HSE06 gives Ga$_7$Al$_{24}$CrN$_{32}$ (space group Cm) a calculated band gap of 2.5 eV.
r2SCAN predicts that Li$_3$Ni$_2$In$_3$ (space group R3m) has an energy of formation of -0.3 eV per atom.
r2SCAN gives Y$_3$Te$_2$ (space group Pnma) a surface energy of the lowest termination of the easiest face of 0.54 J/m² and a work function of the lowest termination of the easiest face of 4.01 eV.
r2SCAN+rVV10 gives Sc$_2$Se$_5$O$_{13}$ (space group P$\bar{1}$) a net moment of 0.0 μB per atom.
r2SCANh gives CuMn6(P3O10)(P2O7)2 (space group P21/m) a volume of 12 Å³ per atom.
r2SCAN+U gives Y$_2$Mo$_3$O$_{12}$ (space group Pba2) a net moment of 0.0 μB per atom.
r2SCAN gives the (001) facet of beta-ZnC$_2$O$_4$ a surface energy of 0.2 J/m².
RPBE predicts that the (100) facet of Ca$_3$Mg$_4$In$_4$ (space group Immm) (slab: large) has an adsorption energy of Cl by RPBE of -2.64 eV, an adsorption energy of OH by RPBE of -1.99 eV and an adsorption energy of Cl less that of OH by RPBE of -0.65 eV.